Compound; Space group; Case; Method; Remark; Result
the aqueous oxidation of the Ge-Si bond of GeH2(SiH3)-SiH3 (a cluster model of SiGe) by peracetic acid; -; 3 further explicit waters, etchant at 1 mol/L, one-step oxidation; LC-ωPBE-D3(BJ)/SMD//B3LYP-D4; "this method missed its lab check; ωB97M-V's barriers for Ge and SiGe are far above those from measured etch rates"; "Gibbs free energy of activation ΔG‡ at 25 °C for the greatest climb from the reactants or any previously reached minimum 129.2 kJ mol⁻¹; log10 of the pseudo-first-order Eyring rate constant per bond in s⁻¹ at 25 °C and 1 mol/L etchant -9.8"
otherwise clean Ge(001)-2×1; -; reaction Cl* + H* → HCl(g) (recombinative desorption) at neighbouring atoms of two dimers in one row (Ge-Cl and Ge-H), 2.56 nm² cell; RPBE//r2SCAN+rVV10; not checked against measurements; "ΔE_rxn (separated products) 1.13 eV; surface reaction energy excluding product desorption 1.13 eV; desorption energy E_des (gaseous product) 0.00 eV"
gas-phase dissociative ionization e⁻ + Al(MeCp)Me2 → Al(MeCp)Me⁺ + CH3 + 2 e⁻; -; -; PBE0-D3(BJ)//ωB97X-D3(BJ); not checked against measurements; thermochemical threshold E_th(0 K) 8.11 eV
gas-phase reaction TiCpMe3 → TiCpMe2 + Me; -; -; r2SCAN-D4//PBE0-D3(BJ); -; BDE_298 236.3 kJ mol⁻¹
amorphous indium gallium zinc oxide with an atomic ratio of In:Ga:Zn = 2:2:1; -; "O atom (bonded to 1 In and 2 Ga; 3.50 Å from the defect) at interstitial H (charge -1; as a hydroxyl; nearest metals Zn at 2.4 Å, Zn at 2.5 Å, In at 2.8 Å, In at 2.9 Å and In at 2.9 Å)"; HSE06 on r2SCAN geometries; "such values missed their lab check; a learned potential made the glass; metals trap two of the electrons, and in HSE06 such forms are almost never as stable as charge +1; includes a lasting rearrangement of the glass"; ¹⁷O C_Q 4.92 MHz
isolated Si⁰–Ar⁰ atom pair; -; screened-to-unscreened ratio of the internuclear potential, for the lowest state found; scalar-relativistic r2SCAN; not checked against measurements; "φ(r = 1 Å) 0.0220; φ(r = 1.1 Å) 0.0161; φ(r = 1.2 Å) 0.0116; φ(r = 1.3 Å) 0.00822; φ(r = 1.4 Å) 0.00581; φ(r = 1.5 Å) 0.00411"
gaseous GeMe(OMe)2; -; name: dimethoxo(methyl)germanium; ωB97M-V without VV10//ωB97X-D3(BJ); not checked against measurements; mean static electronic polarizability ⟨α⟩ 12.2 Å³
Al/Sc-terminated Al₃Sc(111) with adsorbed AlBrI; -; -; rev-vdW-DF2; -; "net adsorbate charge (Bader partitioning of the electron density) -0.57 e; adsorbate-induced work function change, one adsorbate per 1.16 nm² 0.40 eV; highest unscaled harmonic adsorbate frequency ω_max 414 1/cm"
added Li atom in a-WN; -; relaxed from the largest voids, site-averaged; PBEsol on r2SCAN geometries; "the same calculation in r2SCAN missed its lab check; a learned potential made the glass; single hops understate the barrier to diffusion"; "lowest single-hop migration barrier 1.63 eV; solution energy at the easiest hop's saddle against bulk Li 0.37 eV"
wurtzite ZnO; P63mc; Al on Zn's site, charge +1, no free-carrier scattering, 1e20 defects/cm³; r2SCAN + T-matrix and Boltzmann transport; this method missed its lab check on dopants that give free carriers; "average mass-only phonon-defect scattering rate at 1.5 THz 0.28 ns⁻¹; average mass-only phonon-defect scattering rate at 2 THz 0.88 ns⁻¹; average mass-only phonon-defect scattering rate at 3 THz 8.3 ns⁻¹; average mass-only phonon-defect scattering rate at 4 THz 22 ns⁻¹"
splitting of the germanium–hydrogen bond of GeH(SiH₃)F–H (a cluster mimicking SiGe) by the OH⁻ anion in water; -; 1 M etchant, 3 more waters treated explicitly, associative channel; ωB97M-V/SMD//B3LYP-D4; "this method missed its lab check; ωB97M-V's barriers for Ge and SiGe are far above those from measured etch rates"; "in vacuo electronic energy contribution to the free energy of activation at 25 °C 115.3 kJ mol⁻¹; continuum solvation contribution to the Gibbs energy of activation at 25 °C -8.1 kJ mol⁻¹; ΔZPE‡ at 25 °C -9.4 kJ mol⁻¹; thermal enthalpy correction to ΔG‡ (excluding ZPE) at 25 °C -1.6 kJ mol⁻¹; contribution of the entropy of activation to ΔG‡ at 25 °C (−TΔS‡) 2.4 kJ mol⁻¹"
amorphous InGaZnO₄ quenched at 270 K/ps; -; "O atom (bonded to 1 In and 2 Ga; 3.22 Å from the defect) (the lower in coupling of 2 such) at interstitial H (charge -1; as H on metal; nearest metals Zn at 1.7 Å, In at 1.9 Å, Ga at 2.9 Å, In at 3.1 Å and Ga at 3.5 Å)"; LAK on r2SCAN geometries; "such values missed their lab check; a learned potential made the glass; usually not the lowest form at this charge; includes a lasting rearrangement of the glass"; ¹⁷O C_Q 4.41 MHz